Task: estimate the r2SCAN, for the best-conducting or the mean polarisation result for Cl$_4$Cu$_7$S$_3$ (space group Cm).
Answer: ħω_p of the lowest plasmon (most conductive polarisation or polarisation average) 1.87 eV

Task: estimate the r2SCAN, for the best-conducting or the mean polarisation result for RhTe (space group P4/nmm) (remark: above a zero of ε1 at 0.87 eV that is too damped to count).
Answer: ħω_p of the lowest plasmon (most conductive polarisation or polarisation average) 18.99 eV